Compound & Space group & System & Method & Remark & Formation energy [eV/atom] & experiment \\
\hline
tetragonal Sc$_2$W & I4/mmm, No. 139 & - & DFT-r2SCAN & - & 0.34 & - \\
rhombohedral MgPb$_4$S$_3$Se$_2$ & R3m, No. 160 & - & DFT-HSE06 & - & -0.61 & - \\
monoclinic PbSnCuSe$_3$ & P2$_1$/m, No. 11 & - & PET-OMat-S (machine-learned potential) & - & -0.35 & - \\
YScTl2Se4 & P2/m & - & WC & doubtful: it includes the strain energy of another functional's geometry & -1.30 & - \\
tetragonal MgAg$_2$SnSe$_4$ & I$\bar{4}$, No. 82 & - & DFT-PBEsol & - & -0.45 & - \\
tetragonal Co$_6$ZnGe & P4/mmm, No. 123 & in the ferromagnetic phase & DFT-r2SCAN & - & -0.02 & - \\
tetragonal PuSb & P4/mmm, No. 123 & - & PET-OMat-S (machine-learned potential) & - & -0.66 & PuSb (Fm-3m): formation enthalpy -150 kJ/mol (298 K) \\
orthorhombic Cs$_2$TlAs & Amm2, No. 38 & - & WC & - & -0.31 & - \\
cubic SrTiIrGa & F$\bar{4}$3m, No. 216 & - & RPA@r2SCAN & - & -0.14 & - \\
monoclinic TaVS$_4$ & C2/m, No. 12 & - & rVV10 & - & -1.07 & - \\
tetragonal NbV$_4$Pd$_5$ & P4/mmm, No. 123 & - & BEEF-vdW & - & -0.15 & - \\
monoclinic YAgSSe & P2$_1$, No. 4 & - & AM05 & - & -1.25 & - \\
hexagonal La$_2$NiSi$_3$ & P$\bar{6}$2m, No. 189 & - & MS-PBEl & doubtful: it includes the strain energy of another functional's geometry & -0.61 & - \\
hexagonal Y$_2$HfTiZn$_{12}$ & P$\bar{6}$m2, No. 187 & - & rSCAN & doubtful: it includes the strain energy of another functional's geometry & -0.24 & - \\
TaPt2S4Te2 & C2/m & - & DFT-PBEsol & - & -0.38 & - \\
trigonal Hf$_3$ZrC$_2$Te$_2$ & P3m1, No. 156 & - & MS-B86bl & - & -0.92 & - \\